Task: estimate the rev-vdW-DF2//r2SCAN+rVV10 result for the reaction Si-O-H* + Zr(NMe2)4 → Si-O-Zr(NMe2)3* + HNMe2 (next cycle's ligand exchange; following O-H* + SiCl4 → O-SiCl3* + HCl and then O-SiCl3* + H2O → O-SiCl2(OH)* + HCl and then O-SiCl2(OH)* + H2O → O-SiCl(OH)2* + HCl and then O-SiCl(OH)2* + H2O → O-Si(OH)3* + HCl; the grafted Si is bonded to one O of the surface) on (101) surface of α-cristobalite SiO2 with 4.9 Q³ silanols per nm² (1.63 nm² surface cell) (remark: r2SCAN+rVV10 missed its lab check on barriers; no saddle was found; the barrier from the intact adsorbed state is unknown).
Answer: overall ΔE‡ including the desorption step (greatest rise from any state to any that follows it) 0.65 eV

Task: estimate the r2SCAN+rVV10 result for the etch step *AuF + *F → AuF2(g) (the Au is an adatom, and takes F from the terrace) on Au(111) with 0.9 F per nm² on its terrace (1.16 nm² cell) (remark: not checked against measurements; the open-shell product is less sure).
Answer: E_a,overall (largest rise from any state to a later one, incl. desorption) 2.94 eV

Task: estimate the ωB97M-V//r2SCAN+rVV10 result for the ligand transfer Cl* + Al(CH3)3 → CH3* + AlCl(CH3)2, which hands CH3 to a top Cu atom (originally bonded to 3 Cl) on CuCl(110) (1.60 nm² cell) (remark: r2SCAN+rVV10 missed its lab check on barriers; a more strongly bound state lies off this path; no saddle was found; the product has a lower form; the whole slab distorted, so it may not be the real surface).
Answer: E_a,overall (largest rise from any state to a later one, incl. desorption) 1.74 eV

Task: estimate the r2SCAN+rVV10 on rescaled rev-vdW-DF2 geometries result for inward diffusion of P at the Si-terminated tetragonal WSi2(112) surface (1.2 P atoms/nm², from its most stable site on the surface to that up to 2.15 Å deep) (remark: not checked against measurements; the saddle leads to a state with a displaced host atom).
Answer: zero-point-exclusive overall barrier height 5.17 eV

Task: estimate the BEEF-vdW on rescaled rev-vdW-DF2 geometries result for inward migration of C at the (0001) surface of ferromagnetic Co (2.1 C/nm², most stable site at depth ≤ 2.15 Å → most stable site at 2.15–4.3 Å depth) (remark: the same calculation in rev-vdW-DF2 missed its lab check; a lower route may have been missed).
Answer: zero-point-exclusive overall barrier height 1.74 eV

Q: What does RPBE//r2SCAN+rVV10 give for the ligand transfer F* + Ga(NMe2)3 → NMe2* + GaF(NMe2)2, which hands NMe2 to the added Al atom (originally bonded to 5 F) on α-AlF3(01-12) with one added AlF3 unit (1.92 nm² cell) (remark: r2SCAN+rVV10 missed its lab check on barriers; a higher saddle may lie on the way; the product has a lower form; the saddle may be that of another motion)?
A: The E_a,overall (largest rise from any state to a later one, incl. desorption) is 1.09 eV.

Q: What does RPBE//r2SCAN+rVV10 give for the ligand transfer F* + SiBr4 → Br* + SiFBr3, which hands Br to a top Mg atom (originally bonded to 5 F) on MgF2(110) (surface unit cell of 1.58 nm²) (remark: r2SCAN+rVV10 missed its lab check on barriers; a more strongly bound state lies off this path)?
A: The E_a,overall (largest rise from any state to a later one, incl. desorption) is 1.05 eV.

Task: estimate the RPBE on rescaled rev-vdW-DF2 geometries result for near-surface diffusion of atomic F into the W(110) slab (10.5 at./nm² of adsorbed F (6 per simulation cell), surface-to-subsurface migration of the weakest-bound atom between its most stable sites, final depth up to 2.15 Å, others as surface spectators) (remark: not checked against measurements; the saddle leads to a state with another adatom moved).
Answer: zero-point-exclusive overall barrier height 5.30 eV

Task: estimate the RPBE on rescaled rev-vdW-DF2 geometries result for near-surface diffusion of atomic O into the Ru(10-11) slab (initial state: most stable subsurface site down to 2.15 Å, final state: most stable site 2.15–4.3 Å deep, moving atom: the most weakly adsorbed of 7 O per cell (10.6 nm⁻²), others remain adsorbed) (remark: not checked against measurements; a host atom moved far off its site).
Answer: zero-point-exclusive overall barrier height 1.95 eV

Task: estimate the rev-vdW-DF2//r2SCAN+rVV10 result for the ligand transfer F* + Si(CH3)4 → CH3* + SiF(CH3)3, which hands CH3 to a top Li atom (originally bonded to 5 F) on LiF(100) (surface unit cell of 1.18 nm²) (remark: r2SCAN+rVV10 missed its lab check on barriers; a lower path may exist; includes a rearrangement after desorption).
Answer: E_a,overall (largest rise from any state to a later one, incl. desorption) 2.93 eV

Task: estimate the r2SCAN+rVV10 result for the etch step *Zn + *OH + HF(g) → *Zn-F + H2O(g) (HF turning OH into H2O, with its F going to Zn) on amorphous InGaZnO4 with 6.9 OH per nm² (1.16 nm² cell) (remark: not checked against measurements; a better way to the gas may need less; one patch of a glass that a learned potential made; the saddle covers only part of the step; the surface is metastable, as it has a lower form).
Answer: E_a,overall (largest rise from any state to a later one, incl. desorption) 1.57 eV

Q: What does HSE06-D3(BJ)//r2SCAN+rVV10 give for the reaction O-H* + Ti(OiPr)4 → O-Ti(OiPr)3* + iPrOH (first ligand exchange) on amorphous Ta2O5 with an areal OH density of 4.7 groups/nm² (surface cell area 1.27 nm²) (remark: r2SCAN+rVV10 missed its lab check on barriers; one patch of a glass that a learned potential made; the path ends above the lowest product, and the step's own rise may be far lower)?
A: The E_a,overall incl. desorption (largest energy increase from any state to a later one) is 1.15 eV.